{"compound": "Mo(110) surface with a 1/2 ML (2×1) oxygen overlayer in threefold sites", "system": "Si atom (in C8H21N2Si; bonded to H and 2 N, and to O of the surface) of reacted SiH2(NEt2)2 (split into C8H21N2Si (on O) and H (on Mo)), adsorbed at an areal density of 0.55/nm²", "method": "r²SCAN+rVV10", "remark": "other products may be lower", "r(Si-H) [angstrom]": 1.47, "r(Si-N) [angstrom]": 1.70, "Si–O(surf) bond length [angstrom]": 1.71, "height h above the top non-H atom of the adsorbate-free slab [angstrom]": 1.9}
{"compound": "m-HfO2", "system": "strontium at the hafnium position neighboring tantalum at the hafnium position, charge -2, spin 1/2, about C1 symmetry, nucleus: Hf with 7 O at 2.04 to 2.25 Å, 3.54 Å from the atom with the most spin", "method": "hybrid DFT (HSE06)", "site spin magnetisation (Voronoi-cell integration) [electrons]": 0.003, "N_d↑ − N_d↓ in the atom's PAW sphere [electrons]": 0.003}
{"compound": "gaseous Cr(CO)4(NCMe)", "system": "name: (acetonitrile)tetracarbonylchromium", "method": "binary-encounter-Bethe (BEB) theory on G0W0 levels//ωB97X-D3(BJ)", "remark": "not checked against measurements", "electron-impact ionisation rate coefficient for Maxwellian electrons at kT = 2 eV [m³/s]": 1.3e-15, "electron-impact ionisation rate coefficient for Maxwellian electrons at kT = 3 eV [m³/s]": 6.5e-15, "electron-impact ionisation rate coefficient for Maxwellian electrons at kT = 5 eV [m³/s]": 3.3e-14, "electron-impact ionisation rate coefficient for Maxwellian electrons at kT = 10 eV [m³/s]": 1.6e-13}
{"compound": "H/Si(001)-(2×1) surface", "system": "reaction GeH3SiH3(g) + H* → GeH3* + SiH4(g) (exchange with a surface group; the molecule's Ge atom gives one of its own H atoms to the leaving group, and takes the surface's) at a surface Ge atom next to Si, simulation cell of area 2.36 nm²", "method": "HSE06-D3(BJ)//r²SCAN+rVV10 with a CCSD(T) cluster correction", "remark": "not checked against measurements", "barrier height ΔE‡ referenced to the adsorbed reactant state [eV]": 1.66, "energy of the activated complex with the isolated reactants taken as zero [eV]": 1.17, "ΔE‡_rev (adsorbed products → TS) [eV]": 2.01, "overall ΔE‡ including the desorption step (greatest rise from any state to any that follows it) [eV]": 1.66}
{"compound": "Si impurity at the Ru(0001)/Ti(0001) CSL interface", "system": "solute coverage 1 atom per 1.01 nm², 16:13 coincidence cell, 13.9° rotation, Ti strained 2.2% and 2.2%", "method": "DFT (r2SCAN)", "remark": "not checked against measurements; an idealized interface, with no sites tried inside the Ti; a lower structure may exist", "segregation energy at the most stable site, relative to a substitutional site in bulk Ru (negative = favorable segregation) [eV]": -0.66}
{"compound": "WSe2 6-layer with stacking sequence AbA/BcB/CaC/BcB/CaC/AbA", "system": "bottom-up stacking notation, uppercase anions", "method": "optB86b-vdW", "remark": "not checked against measurements; sensitive to the choice of valence shells", "van der Waals gap between the facing atomic planes of layers 1 and 2 from the bottom [angstrom]": 3.197, "van der Waals gap between the facing atomic planes of layers 2 and 3 from the bottom [angstrom]": 3.197, "van der Waals gap between the facing atomic planes of layers 3 and 4 from the bottom [angstrom]": 3.198, "van der Waals gap between the facing atomic planes of layers 4 and 5 from the bottom [angstrom]": 3.198, "van der Waals gap between the facing atomic planes of layers 5 and 6 from the bottom [angstrom]": 3.198}
{"compound": "Si(111):Br (1 Br per top Si)", "system": "etch step (*Si)3SiBr + H2O(g) + H2O(g) → (*Si)3Si(OH) + HBr(g) + H2O(g) (H2O replacing Br, with a second H2O as the proton's relay), in-plane cell area of 1.15 nm²", "method": "HSE06-D3(BJ)//r²SCAN+rVV10", "remark": "r2SCAN+rVV10 missed its lab check on barriers", "ΔE‡ relative to the adsorbed reactants [eV]": 1.61, "transition-state energy minus the sum of the isolated reactant energies [eV]": 1.13, "ΔE‡_rev (adsorbed products → TS) [eV]": 1.64}
{"compound": "one Cd atom on a substrate-free 1T-HfS2 single layer with an isolated S vacancy in the upper atomic plane of S", "system": "as adsorbed, bottom-side approach", "method": "r²SCAN+rVV10", "remark": "this method missed its lab check", "z (mid-plane of the sheet = 0) [angstrom]": -4.30}